With HSE06 hybrid DFT, we obtain for an As substitutional on P (As_P) in zinc-blende BP (neutral charge state) a d_As–B (4 nearest B) of 2.03 Å and an As–B bond-stretching force constant (4 nearest B neighbours) of 10.4 eV/Å².